First-principles data

| crystal | symmetry | method | number of 3p electrons per sulfur atom in filled states | occupied S 3p band centre relative to EF [eV] |
|---|---|---|---|---|
| MoSb2S | C2/m | r2SCAN meta-GGA | 4.3 | -4.45 |